Calculated properties

LC-ωPBE-D3(BJ)/SMD//B3LYP-D4 run on wet-etch step in which F⁻ breaks the Si-N bond of SiF2-NH in ring SiF2NH(SiH2NH), a cluster representing silicon nitride, in water, 3 further explicit waters, etchant at 1 mol/L, associative path (remark: this method missed its lab check) finished: Gibbs free energy of the reactant complex relative to the separated reactants at 25 °C = 31.6 kJ mol⁻¹, relative Gibbs energy of TS1 (Si-F formation, 25 °C, separated reactants taken as zero) = 36.9 kJ mol⁻¹, G(first intermediate, adduct) − G(separated reactants) at 25 °C = -7.5 kJ mol⁻¹, Gibbs energy ΔG of transition state 2 (transfer of hydrogen) relative to the infinitely separated reactants at 25 °C = 7.3 kJ mol⁻¹, Gibbs free energy change from the separated reactants to the second intermediate, an adduct, at 25 °C = 0.3 kJ mol⁻¹, free energy of adduct intermediate IM3 with respect to the isolated reactants at 25 °C = -0.1 kJ mol⁻¹
ωB97M-V/SMD//B3LYP-D4 run on hydrolysis of the Si–Br bond in Si(SiH3)3–Br (a cluster model of halogen-etched silicon) in aqueous solution, 2 further explicit waters, in pure water, associative path (remark: this method missed its lab check) finished: Gibbs free energy of the reactant complex relative to the separated reactants at 25 °C = 19.6 kJ mol⁻¹, relative Gibbs energy of the intermediate adduct (25 °C, separated reactants taken as zero) = 9.9 kJ mol⁻¹, G(TS2) − G(separated reactants) for Si–Br bond breaking with H transfer at 25 °C = 18.0 kJ mol⁻¹, ΔG(separated reactants → product complex) at 25 °C = 14.6 kJ mol⁻¹
r²SCAN-D4/SMD//B3LYP-D4 run on wet-etch step in which aqueous HF2⁻ breaks the Ge-Si bond of the SiGe cluster model GeH2(SiH3)-SiH3, 6 further explicit waters, etchant at 1 mol/L, direct path with no adduct (remark: this method missed its lab check) finished: Gibbs free energy of the reactant complex relative to the separated reactants at 25 °C = 27.2 kJ mol⁻¹, Gibbs energy of the transition state relative to the separated reactants (Si-F forms, Ge-F forms, Ge-Si breaks and H transfer, 25 °C) = 161.7 kJ/mol, ΔG(separated reactants → product complex) at 25 °C = 34.6 kJ mol⁻¹
r²SCAN-D4/SMD//B3LYP-D4 run on breaking of the silicon-oxygen (Si-O) bond of Si(CH2OH)(OH)2-OSiH3, a cluster model of a low-k film or a silane monolayer, by H3PO4 in water, 3 further explicit waters, etchant at 1 mol/L, associative path (remark: this method missed its lab check) finished: Gibbs free energy of the reactant complex relative to the separated reactants at 25 °C = -1.8 kJ mol⁻¹, G(first intermediate, adduct) − G(separated reactants) at 25 °C = 36.6 kJ mol⁻¹, Gibbs energy ΔG of transition state 2 (transfer of hydrogen) relative to the infinitely separated reactants at 25 °C = 50.8 kJ mol⁻¹, Gibbs free energy change from the separated reactants to the second intermediate, an adduct, at 25 °C = 51.8 kJ mol⁻¹, ΔG(separated reactants → Si-O cleavage TS3) at 25 °C = 55.6 kJ mol⁻¹, ΔG(separated reactants → product complex) at 25 °C = 17.7 kJ mol⁻¹
r²SCAN-D4/SMD//B3LYP-D4 run on aqueous cleavage of the Si-O bond of Si((CH2)3NH2)(OH)2-OSiH3 (a cluster model of a low-k film or a silane's monolayer) by acid hydrolysis with H3O⁺, 3 further explicit waters, etchant at 1 mol/L, associative path (remark: this method missed its lab check) finished: Gibbs free energy of the reactant complex relative to the separated reactants at 25 °C = -30.6 kJ mol⁻¹, G(first intermediate, adduct) − G(separated reactants) at 25 °C = 25.0 kJ mol⁻¹, Gibbs free energy change from the separated reactants to the second intermediate, an adduct, at 25 °C = 54.3 kJ mol⁻¹, ΔG(separated reactants → product complex) at 25 °C = -13.9 kJ mol⁻¹
LC-ωPBE-D3(BJ)/SMD//B3LYP-D4 run on the aqueous cleavage of the Si-H bond of Si(GeH3)3-H (a cluster model of SiGe) by OH⁻ with N(CH3)4⁺, 3 further explicit waters, etchant at 1 mol/L, its parts already together, associative path (remark: this method missed its lab check) finished: Gibbs free energy of the reactant complex relative to the separated reactants at 25 °C = 19.4 kJ mol⁻¹, relative Gibbs energy of TS1 (Si-O formation, 25 °C, separated reactants taken as zero) = 51.1 kJ mol⁻¹, relative Gibbs energy of the intermediate adduct (25 °C, separated reactants taken as zero) = 38.6 kJ mol⁻¹, free energy of the second transition state (Si–H bond breaking and hydrogen transfer) with respect to the isolated reactants at 25 °C = 81.0 kJ mol⁻¹, ΔG(separated reactants → product complex) at 25 °C = -57.9 kJ mol⁻¹
LC-ωPBE-D3(BJ)/SMD//B3LYP-D4 run on two-HF pathway for Si–N cleavage of the silicon nitride model cluster Si(NH2)(OH)2-NH2 in water, 3 further explicit waters, etchant at 1 mol/L, its parts already together, associative path (remark: this method missed its lab check) finished: Gibbs free energy of the reactant complex relative to the separated reactants at 25 °C = -12.5 kJ mol⁻¹, relative Gibbs energy of TS1 (Si-F formation, 25 °C, separated reactants taken as zero) = 2.7 kJ mol⁻¹, G(first intermediate, adduct) − G(separated reactants) at 25 °C = -47.7 kJ mol⁻¹, Gibbs free energy of TS2 (2 H transfers) relative to the separated reactants at 25 °C = -42.0 kJ mol⁻¹, Gibbs free energy change from the separated reactants to the second intermediate, an adduct, at 25 °C = -83.1 kJ mol⁻¹, free energy of the Si–F bond-forming transition state TS3 relative to the isolated reactants at 25 °C = -42.6 kJ mol⁻¹
ωB97M-V/C-PCM//B3LYP-D4 run on aqueous etch step in which HF breaks the Si-O bond of the Sn-silicate cluster SiF3-OSn(OH)3, 3 further explicit waters, etchant at 1 mol/L, associative path (remark: this method missed its lab check; includes the metal's uptake of water; the metal may hold too few waters; forms with a further bridge, which can be much lower, were left out) finished: Gibbs free energy of the reactant complex relative to the separated reactants at 25 °C = -47.4 kJ mol⁻¹, Gibbs free energy of the first transition state (Si-F bond formation and H transfer) relative to the separated reactants at 25 °C = -24.3 kJ mol⁻¹, G(first intermediate, adduct) − G(separated reactants) at 25 °C = -50.0 kJ mol⁻¹, Gibbs free energy of TS2 (2 H transfers) relative to the separated reactants at 25 °C = -25.7 kJ mol⁻¹, Gibbs free energy change from the separated reactants to the second intermediate, an adduct, at 25 °C = -41.5 kJ mol⁻¹, free energy of the Si–O bond-forming transition state TS3 relative to the isolated reactants at 25 °C = -33.6 kJ mol⁻¹
PBE0-D3(BJ)/SMD//B3LYP-D4 run on aqueous Si-O bond rupture in the Si(NH2)2(OH)-OSiH3 cluster model of Si oxynitride with H2PO4⁻ as the etching species, 3 further explicit waters, etchant at 1 mol/L, associative path (remark: this method missed its lab check) finished: Gibbs free energy of the reactant complex relative to the separated reactants at 25 °C = 1.4 kJ mol⁻¹, Gibbs free energy of the first transition state (Si-O bond formation and H transfer) relative to the separated reactants at 25 °C = 29.2 kJ mol⁻¹, relative Gibbs energy of the intermediate adduct (25 °C, separated reactants taken as zero) = -29.1 kJ mol⁻¹, G(TS2) − G(separated reactants) for Si–O bond breaking with H transfer at 25 °C = 31.2 kJ mol⁻¹, ΔG(separated reactants → product complex) at 25 °C = 4.4 kJ mol⁻¹
ωB97M-V/SMD//B3LYP-D4 run on aqueous Ti-O scission with H2O2 as the etching species (no O-O cleavage, Ti(OH)F2-OTi(OH)3 cluster for TiO2), 3 further explicit waters, etchant at 1 mol/L, a path on which the metal first binds the new group (remark: this method missed its lab check; includes the metal's uptake of water; the metal may hold too few waters; forms with a further bridge, which can be much lower, were left out) finished: Gibbs free energy of the reactant complex relative to the separated reactants at 25 °C = -23.0 kJ mol⁻¹, relative Gibbs energy of TS1 (Ti-O formation, 25 °C, separated reactants taken as zero) = -3.2 kJ mol⁻¹, G_rel of the 1st intermediate (intact bond, new metal-bound group other than H2O, T = 25 °C, referenced to separated reactants) = -18.5 kJ mol⁻¹, Gibbs energy ΔG of transition state 2 (transfer of hydrogen) relative to the infinitely separated reactants at 25 °C = -18.3 kJ mol⁻¹, free energy of intermediate 2, with the bond unbroken and a new non-aqua ligand on the metal centre, relative to the isolated reactants at 25 °C = -39.7 kJ mol⁻¹, ΔG(TS3, 2 H transfers) vs. separated reactants at 25 °C = -28.7 kJ mol⁻¹
LC-ωPBE-D3(BJ)/SMD//B3LYP-D4 run on aqueous oxidation of the Ge-H bond of Ge(GeH3)3-H (a cluster model of germanium) by H2O2 with F⁻, 3 further explicit waters, etchant at 1 mol/L, its parts already together, one-step oxidation (remark: this method missed its lab check) finished: Gibbs free energy of the reactant complex relative to the separated reactants at 25 °C = 14.5 kJ mol⁻¹, ΔG‡ relative to separated reactants for Ge-O bond formation, H-O bond formation, Ge-H bond breaking, O-O bond breaking and H transfer, 25 °C = 179.1 kJ mol⁻¹, ΔG(separated reactants → product complex) at 25 °C = -332.3 kJ mol⁻¹
r²SCAN-D4/SMD//B3LYP-D4 run on wet-etch step in which aqueous OH⁻ breaks the Ge-Si bond of the SiGe cluster model Ge(SiH3)(OH)2-SiH3, 2 further explicit waters, etchant at 1 mol/L, associative path (remark: this method missed its lab check) finished: Gibbs free energy of the reactant complex relative to the separated reactants at 25 °C = -2.1 kJ mol⁻¹, Gibbs free energy of the first transition state (Ge-O bond formation and H transfer) relative to the separated reactants at 25 °C = 8.9 kJ mol⁻¹, G(first intermediate, adduct) − G(separated reactants) at 25 °C = 12.3 kJ mol⁻¹, Gibbs free energy of TS2 (Ge–Si bond cleavage) relative to the separated reactants at 25 °C = 58.3 kJ mol⁻¹, G(INT2) − G(separated reactants) at 25 °C (bond broken, new group on the center) = 51.1 kJ mol⁻¹, relative Gibbs energy of the third transition state (hydrogen transfer, 25 °C, separated reactants = 0) = 50.7 kJ mol⁻¹